{"formula": "YPd3AuB", "sg": "P6/mmm", "xc": "HSE06", "density of states within about 0.4 eV of the Fermi level [states/eV per atom]": 0.309}
{"formula": "Ca2RuIr3Si4", "sg": "P-4m2", "case": "neutral ruthenium vacancy (V(Ru)), cell size N_atoms = 40", "xc": "HSE06", "density of states within about 0.4 eV of the Fermi level [states/eV per atom]": 0.348}
{"formula": "Ru2IrCo2", "sg": "R3m", "xc": "r2SCAN", "density of states within about 0.4 eV of the Fermi level [states/eV per atom]": 1.073, "spin polarisation near the Fermi level [%]": -18.07, "largest spin moment on one atom [μB]": 2.006}
{"formula": "La2Ru3Fe", "sg": "R-3m", "case": "neutral lanthanum-on-iron antisite defect (La(Fe)), cell size N_atoms = 24", "xc": "HSE06", "density of states within about 0.4 eV of the Fermi level [states/eV per atom]": 0.606, "spin polarisation near the Fermi level [%]": -21.03, "net spin moment of the cell [μB]": 13.95, "largest spin moment on one atom [μB]": 3.201}
{"formula": "TaMo15", "sg": "Pm-3m", "case": "neutral tantalum-on-molybdenum antisite defect (Ta(Mo)) (site 1 of 4), cell size N_atoms = 32", "xc": "HSE03", "density of states within about 0.4 eV of the Fermi level [states/eV per atom]": 0.444}
{"formula": "Y2MnNi4P3", "sg": "P-4m2", "case": "neutral N interstitial, 40-atom cell", "xc": "r2SCAN+rVV10", "density of states within about 0.4 eV of the Fermi level [states/eV per atom]": 0.515, "spin polarisation near the Fermi level [%]": 1.65, "net spin moment of the cell [μB]": 16.27, "largest spin moment on one atom [μB]": 3.666}
{"formula": "WPd3Cu2", "sg": "P4/mmm", "case": "chromium substituting for tungsten (Cr(W)), 1 of 4 replaced", "xc": "r2SCAN", "density of states within about 0.4 eV of the Fermi level [states/eV per atom]": 0.588, "spin polarisation near the Fermi level [%]": -3.50, "largest spin moment on one atom [μB]": 2.894}
{"formula": "CaYS2", "sg": "C2/m", "xc": "PBEsol", "density of states within about 0.4 eV of the Fermi level [states/eV per atom]": 0.336, "shear modulus (Hill average) [GPa]": 52.14, "Young's modulus (Hill average) [GPa]": 128.6, "Poisson's ratio (Hill average)": 0.234, "longitudinal speed of sound in a polycrystal [km/s]": 6.282, "transverse speed of sound in a polycrystal [km/s]": 3.704}
{"formula": "InAu5Sb2", "sg": "P21/m", "xc": "r2SCAN+SOC", "density of states within about 0.4 eV of the Fermi level [states/eV per atom]": 0.348}
{"formula": "Ta2Si", "sg": "I4/mcm", "case": "rhodium substituting for tantalum (Rh(Ta)), 1 of 16 replaced", "xc": "HSE12s", "density of states within about 0.4 eV of the Fermi level [states/eV per atom]": 0.443}
{"formula": "beta1-Cu3Al", "sg": "Fm-3m", "case": "vanadium substituting for aluminum, 1 of 8 replaced", "xc": "r2SCAN+rVV10", "density of states within about 0.4 eV of the Fermi level [states/eV per atom]": 0.324, "spin polarisation near the Fermi level [%]": 15.92, "largest spin moment on one atom [μB]": 2.232}
{"formula": "Mg3ZrIr4", "sg": "Im-3m", "xc": "rSCAN", "density of states within about 0.4 eV of the Fermi level [states/eV per atom]": 0.310}